{"formula": "TiZrPbCaO₆", "sg": "Pm, no. 6", "case": "under biaxial strain of +3% in the (010) plane, other dimensions fixed", "xc": "PBEsol", "remark": "doubtful", "harmonic mean of the directional hole effective masses [m0]": 1.627}
{"formula": "Ba₂Sb₂O₅", "sg": "P2₁/c, no. 14", "case": "+2% equibiaxial strain in (001)", "xc": "PBEsol+D3(BJ)", "remark": "doubtful", "harmonic mean of the directional hole effective masses [m0]": 1.323}
{"formula": "CaPbZr2O6", "sg": "Amm2", "case": "at 4 GPa", "xc": "PBEsol", "harmonic mean of the directional hole effective masses [m0]": 0.586}
{"formula": "Cs2FI", "sg": "R-3m", "xc": "vdW-DF-cx", "harmonic mean of the directional hole effective masses [m0]": 1.248, "isotropic shear modulus μ (Hill approximation) [GPa]": 7.21, "polycrystalline Young's modulus (Hill) [GPa]": 18.87, "elastic constant C11 [GPa]": 21.78, "elastic constant C12 [GPa]": 11.87}
{"formula": "ZnK₄As₂", "sg": "R-3m, no. 166", "xc": "PBEsol", "remark": "doubtful", "harmonic mean of the directional hole effective masses [m0]": 2.130}
{"formula": "Ag2PbGeTe4", "sg": "Ama2", "case": "-0.8% biaxial strain in the (001) plane", "xc": "TPSS", "harmonic mean of the directional hole effective masses [m0]": 0.193, "strain energy per atom [meV per atom]": 0.509, "avg. in-plane stress (+ = tension) [GPa]": -0.312}
{"formula": "ScKF₄", "sg": "I-4m2, no. 119", "xc": "PBE+SOC", "harmonic mean of the directional hole effective masses [m0]": 4.088}
{"formula": "2H-SiC", "xc": "AM05", "harmonic mean of the directional hole effective masses [m0]": 0.745, "measured": "SiC (6H, P63mc): hole mass 1 m_e (single overall value)"}
{"formula": "ordered MgSn₀.₅Si₀.₅N₂", "sg": "I-4, no. 82", "case": "+1.5% equibiaxial strain in (100)", "xc": "PBEsol", "remark": "doubtful", "harmonic mean of the directional hole effective masses [m0]": 1.078}
{"formula": "cubic ZrSrO₃", "xc": "PBE", "remark": "doubtful", "harmonic mean of the directional hole effective masses [m0]": 1.296}
{"formula": "MoV₂O₈", "case": "atomically thin sheet, uniaxial Δa/a_0 = -0.5%, with a the shortest lattice vector", "xc": "PBE", "harmonic mean of the directional hole effective masses [m0]": 6.282, "strain energy per atom [meV per atom]": 0.113, "σ_2D (uniaxial, tensile positive) [N/m]": -0.259}
{"formula": "ordered Mg₀.₅Cd₀.₂₅Zn₀.₂₅S", "sg": "P3m1, no. 156", "case": "in the Mg₂CdZnSe₄ lattice", "xc": "PW91", "harmonic mean of the directional hole effective masses [m0]": 0.553}